| formula | system | theory | remark | result |
|---|---|---|---|---|
| clean (110) surface of RuAl | surface Ru atom (bonded to 6 Al and 4 Ru, and to S of the adsorbate; 0.1 Å above the adsorbate-free surface's top heavy atom) beside reacted EtSH (split into C2H5S (on Ru) and H (on Ru)), adsorbate coverage of 1.00 per nm² | RPBE ΔSCF on r²SCAN+rVV10 geometries | its lab check passed, but had no case like this; its calibration, in a metal, may not carry over; other products may be lower | binding energy E$_{b}$ of the ruthenium 3d5/2 level with respect to the Fermi energy after calibration to one experimental line 279.01 eV |
| bare W(110) | reaction [C4H12NSi]* + Ta(NMe2)5 → NMe2* + [C4H12NSi]Ta(NMe2)4* (Ta(NMe2)5 = pentakis(dimethylamido)tantalum) at a full inhibitor layer of bis(dimethylamino)dimethylsilane (bound by SiMe2(NMe2)2 → SiC4H12N* + C2H6N*; 1.3 per nm²), 1.48 nm² cell, gas at 10 Pa | transition-state theory on optB88-vdW//r²SCAN+rVV10 | not checked against measurements; from a constrained structure, not a true saddle; the final products' energy is unknown; with estimated vibrations | log10 of the net rate per site in s⁻¹ at 150 °C, ignoring competing reactions -49.2; log10 of the net rate per site in s⁻¹ at 250 °C, ignoring competing reactions -41.0; log10 of the net rate per site in s⁻¹ at 350 °C, ignoring competing reactions -35.4 |
| amorphous In-Ga-Zn oxide (In:Ga:Zn = 2:2:1) | O atom (bonded to 3 Ga; 3.88 Å from the defect) at interstitial H (charge +1; as a hydroxyl; nearest metals Ga at 2.4 Å, Ga at 2.4 Å, In at 2.9 Å, In at 3.1 Å and Ga at 3.1 Å) | LAK on r²SCAN geometries | such values missed their lab check; a learned potential made the glass | electric quadrupole coupling constant C_Q of the O-17 nucleus 5.54 MHz |
| otherwise H-passivated Si(001)-2×1 surface | reaction Ga(CH3)3(g) → Ga(CH3)2* + CH3* (dissociative adsorption) at the two atoms of one dimer (bare Si and bare Si), slab model with a 2.36 nm² lateral cell | r²SCAN+rVV10 | this method missed its lab check on barriers; no saddle was found | activation barrier from the start of the path 0.00 eV |